gas-phase reaction GaMe2(NEt2) → GaMe(NEt2) + Me by r2SCAN-D4//PBE0-D3(BJ) (remark: not checked against measurements) => bond dissociation enthalpy at 298 K 295.1 kJ/mol